r2SCAN+rVV10//rev-vdW-DF2 gives the reaction SiCl2CH3* → SiClCH3* + Cl* on Ru(0001) (remark: not checked against measurements) a surface reaction energy ΔE, each adsorbate in its own cell of -0.87 eV.

PBE0-D3(BJ)//ωB97X-D3(BJ) gives the gas-phase dissociation RuI2(CO)2 → RuI(CO)2 + I (remark: not checked against measurements) a D_0 of 2.13 eV.

HSE06-D3(BJ)//r2SCAN+rVV10 predicts that the reaction MoOCl4* + H2 → MoHCl4(OH)* on amorphous Al2O3 with 7.2 OH per nm², carrying the product of MoCl5 → MoCl4* + Cl* (with one of the surface's O pulled off it and onto the Mo in the product's settled form, so that the unit has no bond to the surface) (1.11 nm² supercell) (remark: not checked against measurements; one patch of a glass that a learned potential made; the precursor's own reaction is doubtful; the slab has a lower form) has an activation barrier from the adsorbed state of 2.12 eV, a ΔETS (vs. separated reactants) of 2.04 eV and an E(adsorbed products) − E(separated reactants), with the surface annealed of 0.89 eV.

r2SCAN+rVV10//rev-vdW-DF2 predicts that the reaction TaNI* + H* → TaN* + HI* on N-terminated ε-TaN(10-11) (remark: this method puts whole depositions too far uphill) has a surface reaction energy ΔE, each adsorbate in its own cell of 2.66 eV.